Computed values

Q: What does linear response in r2SCAN give for ScZr3MoTc7 [Cm]?
A: The electron-phonon coupling constant λ is 1.31.

Q: What does linear response in r2SCAN give for ZrRhSn [P-62c]?
A: The electron-phonon coupling constant λ is 0.50.

Q: What does linear response in r2SCAN give for ordered Zr0.25Ti0.75N [Cmmm] (spin-orbit: if heavy)?
A: The electron-phonon coupling constant λ is 0.82.

Q: What does linear response in r2SCAN give for YRh4Cd [F-43m] (spin-orbit: if heavy)?
A: The electron-phonon coupling constant λ is 0.69.